Simulation summary

At the r2SCAN meta-GGA level, Na4Ti5O12 (P-3) shows a bulk modulus K of 147 GPa.

At the r2SCAN meta-GGA level, Ti3C2H (R3m) shows a bulk modulus K of 192 GPa.

According to r2SCAN+rVV10, BaRbBr3 (R3c) has a bulk modulus K of 15 GPa.

At the r2SCAN+U level, NiBaO2 (Cmcm) shows a bulk modulus K of 85 GPa.

According to r2SCAN meta-GGA, Th4Ge3N2 (C2/m) has a bulk modulus K of 71 GPa.

At the r2SCAN meta-GGA level, K3O3N (I4cm) shows a bulk modulus K of 25 GPa.

At the r2SCAN meta-GGA level, Ti3CS (Cmcm) shows a bulk modulus K of 174 GPa.

According to r2SCAN+rVV10, BeCd3Te4 (I-42m) has a bulk modulus K of 47 GPa.

According to r2SCAN+rVV10, Bi2Ag3Na3 (R-3m) has a bulk modulus K of 29 GPa.

According to r2SCAN meta-GGA, HfZr2Ni (Cmcm) has a bulk modulus K of 112 GPa.

According to r2SCAN meta-GGA, InAuLu (P-62m) has a bulk modulus K of 99 GPa.

According to r2SCAN meta-GGA, Ti6O2N (P-31m) has a bulk modulus K of 204 GPa.

According to r2SCAN+rVV10, Hg3In2Te6 (C2) has a bulk modulus K of 31 GPa.

At the r2SCAN+rVV10 level, W4Nb (C2/m) shows a bulk modulus K of 295 GPa.

According to r2SCAN meta-GGA, TiLa2N3 (C2/c) has a bulk modulus K of 126 GPa.

At the r2SCAN meta-GGA level, quaternary Heusler CoFeVSi shows a bulk modulus K of 242 GPa.

According to r2SCAN meta-GGA, perovskite KMgF3 (Pm-3m) has a bulk modulus K of 78 GPa. Experiment gives it a bulk modulus of 75 GPa (cubic perovskite, adiabatic).

According to r2SCAN+U, V12O29 (C2/m) has a bulk modulus K of 81 GPa.

According to r2SCAN meta-GGA, Hg2CdTe2Se (Cmc21) has a bulk modulus K of 43 GPa.

According to r2SCAN meta-GGA, AgLi3F6 (R3) has a bulk modulus K of 60 GPa.

According to r2SCAN meta-GGA, AuCa2N (Cmcm) has a bulk modulus K of 65 GPa.

At the r2SCAN+rVV10 level, Tl3S2 (P21/m) shows a bulk modulus K of 30 GPa.

At the r2SCAN meta-GGA level, TlNbTi2 (P4/mmm) shows a bulk modulus K of 118 GPa.

At the r2SCAN meta-GGA level, Al9Co2Sr (P6/mmm) shows a bulk modulus K of 91 GPa.